DFT results

Formula; Case; Theory; Result
TS of the ligand exchange BBr3(g) + AlCl3(g) → BBr2Cl(g) + AlBrCl2(g); step 2 of 2 on the singlet surface; ωB97X-D3(BJ); "interatomic distance R(B-Br) for the bond cleaved during the reaction 2.67 Å; MBO of the B–Br bond that breaks in the reaction 0.30; interatomic distance R(Al-Cl) for the bond cleaved during the reaction 2.38 Å; MBO of the Al–Cl bond that breaks in the reaction 0.53; B-Cl bond distance (bond that forms during the reaction) 1.85 Å; MBO(B–Cl) for the bond formed during the reaction 0.98"
transition state for the gas-phase abstraction reaction BBr3 + SiH3 → BBr2 + SiH3Br; on the doublet potential energy surface; ωB97X-D3(BJ); "r(B–Br) for the bond being broken 2.53 Å; Mayer bond order (MBO) of the B–Br bond being broken 0.34; distance between the Si and Br atoms of the bond being made 2.27 Å; MBO of the forming Si–Br bond 0.97"
intermediate in the gas-phase ligand-exchange reaction BBr3 + AlCl3 → BBr2Cl + AlBrCl2; S = 0, new bonds formed and old bonds not yet broken; ωB97X-D3(BJ); "interatomic distance R(B-Br) for the bond cleaved during the reaction 2.14 Å; MBO of the B–Br bond that breaks in the reaction 0.77; interatomic distance R(Al-Cl) for the bond cleaved during the reaction 2.26 Å; MBO of the Al–Cl bond that breaks in the reaction 0.72; B-Cl bond distance (bond that forms during the reaction) 1.96 Å; MBO(B–Cl) for the bond formed during the reaction 0.79"
intermediate in the gas-phase ligand-exchange reaction MoO2Br2 + BCl3 → MoO2BrCl + BBrCl2; S = 0, new bonds formed and old bonds not yet broken; ωB97X-D3(BJ); "B-Br bond distance (bond that forms during the reaction) 2.15 Å; MBO(B–Br) for the bond formed during the reaction 0.72"
TS of the ligand exchange MoO2Br2(g) + BCl3(g) → MoO2BrCl(g) + BBrCl2(g); step 2 of 2 on the singlet surface; ωB97X-D3(BJ); "B-Br bond distance (bond that forms during the reaction) 2.00 Å; MBO(B–Br) for the bond formed during the reaction 1.00"
exchange reaction BBr3(g) + Si2H6(g) → BHBr2(g) + SiH3SiH2Br(g); -; ωB97X-D3(BJ); "length of the first reactant's boron–bromine bond undergoing reaction 1.89 Å; MBO(B–Br) for the reacting bond in the first reactant 1.38; Hirshfeld charge q_B in reactant 1 0.09 e; Si–H bond length (reacting bond, second reactant) 1.49 Å; Si–H Mayer bond order in the second reactant (reacting bond) 0.95; q(Si) (Hirshfeld, reacting atom of reactant 2) 0.2 e"
pre-reaction complex of the gas-phase protolysis BBr3 + N2H4 → BBr2NHNH2 + HBr; in the singlet electronic state; ωB97X-D3(BJ); "interatomic distance R(B-Br) for the bond cleaved during the reaction 1.99 Å; MBO of the B–Br bond that breaks in the reaction 1.16; interatomic distance R(H-N) for the bond cleaved during the reaction 1.02 Å; MBO of the H–N bond that breaks in the reaction 0.97; B-N bond distance (bond that forms during the reaction) 1.60 Å; MBO(B–N) for the bond formed during the reaction 0.94"